Calculated properties

Crystal; System; Functional; Remark; per-cell infrared absorption intensity for light polarized normal to the surface [km/mol]
bare GaN(10-10); "band of the antisymmetric C-H stretch of CH3 bonded to N (mixed with the symmetric C-H stretch of CH3 bonded to N; the 3rd highest in wavenumber of 3 such; one mode per cell) at the reacting site after the step Hf(NMe2)4 → Hf(NMe2)3* + NMe2*, 1.0 nm² surface cell"; rev-vdW-DF2; "not checked against measurements; the product may have lower forms"; 0.1